{"formula": "Mg3La4Zn", "sg": "P4/mmm", "case": "neutral La vacancy (14-fold site), 32-atom cell, from the pure elements", "xc": "PBEsol", "formation energy [eV]": 1.74}